Computed values

Compound & Symmetry & Method & Calculated band gap [eV] \\
\hline
Y2SiAlC & P4/mmm & hybrid DFT (HSE06) & 0.00 \\